At the rev-vdW-DF2 level, Ni(iPr-amd)2 adsorbed on Ni/Si-terminated NiSi(010) (axes b < a < c) (iPr-amd: N,N'-diisopropylacetamidinate) (remark: the surface itself rearranges) shows a minimum adsorbate–surface Ni–Si distance of 2.22 angstrom, a minimum adsorbate–surface N–Si distance of 1.78 angstrom, a d$_{max}$(C-C) within the adsorbate of 1.54 angstrom, a length of the Ni–N bond in the adsorbed state of 1.91 angstrom and a longest intra-adsorbate C-N bond length of 1.51 angstrom.